DFT results

vdW-DF-C09 gives the (100) surface of Ag4Cu in I4/m (9.5 Å film) (remark: doubtful: it includes the strain energy of another functional's geometry) a specific surface energy of 1.61 J m⁻².
TASK predicts that Cd substituting for Al (site 2 of 4) in ScHf3Al8 in Cm (1 in 24) has a DOS near E$_{F}$ (about ±0.4 eV) of 0.308 states/eV per atom.
rev-vdW-DF2 gives a (1 0 0)-oriented surface of Ba$_{2}$Ca$_{2}$SbBiS in #107 (5.2 Å film) an ionization potential (IP) of 3.20 eV.
DFT-HSE06 predicts that Ti$_{2}$VFe in #123 has a DOS near E$_{F}$ (about ±0.4 eV) of 0.620 states/eV per atom.
MACE-MPA-0 (machine-learned potential) predicts that the point defect $\mathrm{As_{i}}^{0}$ in Ga$_{2}$PAs in #1 (32-atom cell, from the pure elements) has a formation enthalpy of 3.04 eV.
DFT-HSE06 gives a neutral Ga vacancy (site 1 of 3) in Ga3Al5N7As in Cm (32-atom cell) a DOS near E$_{F}$ (about ±0.4 eV) of 0.046 states/eV per atom.
vdW-DF3-opt1 predicts that tetragonal Zn4SSeTe2 in I-4 has a computed widest band gap in the vicinity of the Fermi level of 1.205 eV and a computed energy gap between occupied and unoccupied states of 1.205 eV.
DFT-r2SCAN gives a (11$\bar{2}$0)-oriented surface of Nb$_{4}$AuSiC$_{2}$ in #187 (7.9 Å film) a mean nearest-neighbor separation of 2.267 Å, a slab thickness d between the centres of the outermost atoms of 6.588 Å and a shortest interatomic distance d$_{min}$ of 2.049 Å.